TlAgMnSnI6 [R3, no. 146] was studied in LDA, where its ΔEf equals -0.80 eV per atom. the chromium phosphide CrP2 [P6_3/mmc, no. 194] was studied in MS2, where its ΔEf equals -0.20 eV per atom. B5PBi2Sb2 [Imm2, no. 44] was studied in PBEsol, where its ΔEf equals 0.49 eV per atom. Within PBEsol, the calcium iron chloride CaFeCl5 [C2/c, no. 15] (remark: not the ground state) is found to have a ΔEf of -1.40 eV per atom. Within LDA, the molybdenum oxide Mo17O47 [P2/m, no. 10] (remark: doubtful: it includes the strain energy of another functional's geometry) is found to have a ΔEf of -2.37 eV per atom. Within r2SCAN, Pt3AgZn2 intermetallic [P4/mmm, no. 123] is found to have a ΔEf of -0.43 eV per atom. the cadmium bismuth oxide CdBi2O4 [C2/m, no. 12] was studied in r2SCAN+rVV10, where its ΔEf equals -1.22 eV per atom. Within rev-vdW-DF2, the lithium cadmium chloride LiCdCl3 [Cmc2_1, no. 36] is found to have a ΔEf of -1.50 eV per atom.